{"formula": "I41md TaP(101) on I41md NbP(101), fit 4", "xc": "r2SCAN+rVV10", "ideal work of separation [J m⁻²]": 4.22, "shortest distance across the interface [Å]": 2.40, "V_CPD [eV]": 0.209}
{"formula": "hexagonal Ti(101̄1) deposited on X₁-La₂SiO₅(010), lattice match 2", "xc": "r2SCAN+rVV10", "remark": "this method failed a lab check: work of separation", "ideal work of separation [J m⁻²]": 1.61}
{"formula": "monoclinic Lu₂SiO₅(101̄) deposited on cubic InP(110)", "xc": "r2SCAN+rVV10", "ideal work of separation [J m⁻²]": 0.579, "shortest distance across the interface [Å]": 2.20, "interface dipole Δ [eV]": 0.361}
{"formula": "tetragonal CuAl₂(211) deposited on fcc Cu(110), lattice match 3", "xc": "r2SCAN+rVV10", "ideal work of separation [J m⁻²]": 3.02, "shortest distance across the interface [Å]": 2.33, "V_CPD [eV]": -0.350}